First-principles data

Q: What does HSE06 hybrid DFT give for the (Mn$_\text{Ga}$–N$_\text{i}$) defect complex in gallium nitride (charge +1, spin 2, about Cs symmetry, nucleus: Ga with 4 N at 1.94 to 1.97 Å, 3.16 Å from the atom with the most spin, mean of 2 alike) (remark: a state with opposed spins is lower; not HSE06's ground state; the sign means little, as η is near 1)?
A: The e²qQ/h for ⁶⁹Ga is 7.24 MHz and the quadrupole asymmetry parameter is 0.99.